- monoclinic HfO2 (P21/c), Ti on Hf's site next to interstitial N, net spin 0 μB at charge +3 and 1 μB at charge +2, in a metastable form at charge +3: HISS (remark: such values missed their lab check) vertical emission energy for radiative electron capture at charge state +3 3.36 eV, vertical defect-to-conduction-band transition energy, initial charge +2 6.43 eV
- monoclinic ZrO2 (P21/c), Au on Zr's site, net spin 1 μB at charge -2 and 0 μB at charge -3, in a metastable form at charge -2: DD-r2SCAN (remark: it has rearranged away from the named sites; the host also self-traps holes; such values missed their lab check) vertical photoluminescence energy for hole capture at charge -3 1.64 eV, Franck-Condon photoionization energy for hole release from charge -2 5.08 eV
- ordered Hf0.5Zr0.5O2 (Pc, monoclinic), C dopant on an O site (C_O), O site, CN = 1 Hf + 2 Zr, ⟨d⟩ = 2.11 Å, M = 1 μB (q = +1) and 0 μB (q = 0), metastable geometry for q = +1: HISS (remark: one charge is never the lowest (negative U); the host also self-traps holes; such values missed their lab check) vertical photoluminescence energy for hole capture at charge 0 2.49 eV, Franck-Condon photoionization energy for hole release from charge +1 4.80 eV
- β-Ga2O3 (C2/m), Ir on Ga's site, on the Ga site with 6 O neighbours at a mean 2.00 Å, net spin 2 μB at charge +2 and 1 μB at charge +1: HISS (remark: such values missed their lab check) vertical emission energy for radiative electron capture at charge state +2 3.11 eV, vertical defect-to-conduction-band transition energy, initial charge +1 4.82 eV
- α-Al2O3 (R-3c), C on O's site next to interstitial H, net spin 0 μB at charge +3 and 1 μB at charge +2, in a metastable form at charge +2: r2SCAN (remark: it has rearranged away from the named sites; one charge is never the lowest (negative U); such energies were too low in their lab check) vertical emission energy for radiative electron capture at charge state +3 1.23 eV, Franck-Condon photoionization energy for hole release from charge +3 5.92 eV
- rutile TiO2 (P42/mnm), Cu on Ti's site, net spin 4 μB at charge +1 and 3 μB at charge 0: HSE06 (remark: the same atoms are lower as another defect; depends on the cell's size; such energies were too low in their lab check) vertical emission energy for radiative electron capture at charge state +1 1.84 eV
- 4H-silicon carbide (P63mc, hexagonal), Al-F pair (Al_Si–F_i), h configuration on the Si sublattice, M(q = -1) = 1 μ_B, M(q = -2) = 0 μ_B: DD-r2SCAN (remark: one charge is never the lowest (negative U); the pair isn't bound at some charges; such values missed their lab check) vertical emission energy for radiative electron capture at charge state -1 1.05 eV, Franck-Condon photoionization energy for hole release from charge -1 2.45 eV